Computed values

According to r²SCAN, LaY5Ag4 (space group P4/mmm) has a La-5d N(EF) per eV per La atom of 1.57, a La-4f N(EF) per eV per La atom of 0.16, an Y-4d N(EF) per eV per Y atom of 0.90 and an Ag-4d N(EF) per eV per Ag atom of 0.053.
At the r²SCAN level, Zn2SrBa (space group P4/mmm, #123) shows a number of 5p electrons per barium atom in filled states of 6.0, an occupied Ba 5p band center relative to the Fermi level of -13.96 eV, a number of 3d electrons per zinc atom in filled states of 10 and an occupied Zn 3d band center relative to the Fermi level of -7.20 eV.
According to r²SCAN, AuCu3Ca2Ge4 (space group P-4m2, #115) has a Fermi-level density of states of 0.35 per eV per atom.
According to r²SCAN, RuTiSi (space group P-62m, #189) has a ΔEf of -0.89 eV atom⁻¹.
At the r²SCAN level, Ba2Au4In2Ga (space group I4/mmm) shows an average Bader volume per Ba atom of 25.9 Å3, an average Bader volume per Au atom of 29.3 Å3, an average Bader volume per In atom of 24.5 Å3 and an average Bader volume per Ga atom of 16.5 Å3.
According to r²SCAN, In4Y2CaSr (space group R-3m, #166) has a bulk modulus of 47 GPa.
According to r²SCAN, Y2Zn7Ga (space group P-4m2) has a V/N of 17.7 Å^3/atom.
According to r2SCAN+rVV10 shifted to the HSE06 gap, pyridine iodine monochloride (space group P-1, #2) has a refractive index at 589 nm for light polarized at 48° to a of 1.68, a RI at 589 nm (vibration direction 20° from b) of 2.00 and a n (λ = 589 nm, E at 31° to c) of 2.12.